Simulation summary

| formula | space group | case | method | remark | result |
|---|---|---|---|---|---|
| HgInPS | R3m | - | QSGW | - | computed band gap 1.10 eV |
| CsRbTeF4Br2 | I-4m2 | - | DFT (PBEsol) | - | mean electronic relative permittivity 2.883; long-wavelength refractive index (mean over directions) 1.698; birefringence (extraordinary less ordinary index) 0.426 |
| intermetallic HfPt2Ga | P63/mmc | (11-20) biaxial strain, ε_∥ = +1.5%, ε_⊥ = 0 | DFT (PBEsol) | - | density of states within about 0.2 eV of the Fermi level 0.431 states/eV per atom; energy relative to the unstrained cell 10.22 meV/atom; mean in-plane stress, positive in tension 6.220 GPa |
| MoAu2Cu | P4mm | - | WC | doubtful | mean Fermi velocity 4.065 10⁵ m/s |
| intermetallic HfTi2Ru | P4/mmm | - | DFT (PBEsol) | - | elastic Debye temperature 366.8 K |
| K2CuI | Cmcm | - | DFT-LDA | - | energy of formation -0.66 eV per atom |
| intermetallic Zr4Ru | I4/m | - | optPBE-vdW | - | energy of formation -0.27 eV per atom |
| ordered ZnSe0.75Te0.25 | Cm | - | DFT (PBEsol) | without LO-TO splitting | top optical phonon 215 cm⁻¹ |
| La2AsTe | R-3m | - | PET-OMat-S (machine-learned potential) | - | volume 31.8 Å³ per atom |
| calcium magnesium germanide CaMgGe3 | Pmn21 | - | r²SCAN+D3(BJ) | - | volume 24.1 Å³ per atom |
| B2PAs | P-4m2 | +3% shear, axes [100] and [001] | r2SCAN meta-GGA | - | mean distance to the nearest neighbour 1.986 Å; shortest distance from As to its first shell of neighbours 2.034 Å; longest distance from As to its first shell of neighbours 2.072 Å |
| CaV2O6 | C2/m | - | r2SCAN meta-GGA | - | mean electronic relative permittivity 3.742; long-wavelength refractive index (mean over directions) 1.935 |